## gas-phase dissociative electron attachment e⁻ + SePhCl → SePh + Cl⁻
CCSD(T)//ωB97X-D3(BJ) results
remark: not checked against measurements
thermodynamic threshold (T = 0 K): -1.05 eV

## amorphous indium gallium zinc oxide with an atomic ratio of In:Ga:Zn = 2:1:2, In atom (bonded to 5 O; to 6 O without the defect; 2.13 Å from the defect) at an O vacancy (charge 0; the missing O was bonded to 3 In and 1 Zn; nearest metals In at 1.7 Å, Zn at 1.8 Å, In at 2.1 Å, In at 2.6 Å and Zn at 3.5 Å)
HSE06 on r²SCAN geometries results
remark: such values missed their lab check, which had only other elements; a learned potential made the glass
C_Q(¹¹⁵In): 213 MHz

## hydroxylated α-Al2O3(0001) surface with 15.3 bridging OH groups per nm², band of the wag of CH2 bonded to two C (one mode per cell) at the reacting site after the step Ru(chd)(CO)3 → Ru(chd)(CO)2* + CO (chd = 1,3-cyclohexadiene), cell area 1.4 nm²
DFT-PBEsol results
remark: such values missed their lab check in r2SCAN+rVV10; the product may have lower forms
harmonic vibrational frequency: 1285 1/cm

## α-cristobalite SiO2(101) with a single-silanol surface concentration of 4.9 × 10¹⁴ cm⁻², reaction O-WF5* + HCOOH → O-WF4(O2CH)* + HF (co-reactant's ligand exchange; following O-H* + WF6 → O-WF5* + HF; the grafted W is bonded to one O of the surface), 1.63 nm² supercell
r²SCAN+rVV10 results
TS bond length of the new H-F bond: 1.01 Å
TS bond length of the new W-O bond: 2.02 Å
saddle-point distance R(O···H) of the bond broken in the reaction: 1.42 Å
saddle-point distance R(W···F) of the bond broken in the reaction: 2.75 Å

## gas-phase reaction AlMe2(SiCl3) → AlMe2 + SiCl3
a collision-limit estimate on ωB97M(2)//PBE0-D3(BJ) results
remark: not checked against measurements
log10 of an upper bound on the high-pressure rate constant in s⁻¹ at 200 °C: -16.0
log10 of an upper bound on the high-pressure rate constant in s⁻¹ at 300 °C: -9.9
log10 of an upper bound on the high-pressure rate constant in s⁻¹ at 400 °C: -5.7

## interstitial-type N defect near the boundary of non-crystalline HfO2 on non-crystalline InGaZn4O7, 0.6 Å into the amorphous HfO2 from interface 2, bonded to 3 O at charge +5, bonded to 1 Hf + 1 In + 1 O + 1 Zn at charge -1, Fermi level at the VBM of amorphous InGaZn4O7, against N2 molecules
DFT-r2SCAN results
remark: one site in one model; includes a wider rearrangement of the stack; not converged with the cell's size; its depth differs with its charge; not checked against measurements
E_f (q = +5): -1.38 eV
E_f (q = +4): -0.99 eV
E_f (q = +3): -0.46 eV

## gas-phase ion-pair formation e⁻ + Mg(NHMe)(NEtMe) → Mg(NEtMe)⁻ + NHMe⁺ (rearranged) + e⁻
PBE0-D3(BJ)//ωB97X-D3(BJ) results
remark: not checked against measurements
thermodynamic threshold (T = 0 K): 7.99 eV

## MgO in Fm-3m, Re on Mg's site, charge +3, spin 1, about D4h symmetry, nucleus: Re with 6 O at 1.95 to 2.02 Å, part of the defect and with the most spin
PBEsol on HSE06 geometries results
remark: transition-metal guests' couplings missed their lab check; the orbital term is left out, and may be large
anisotropic ¹⁸⁷Re hyperfine constant b (A∥ = a + 2b): 114 MHz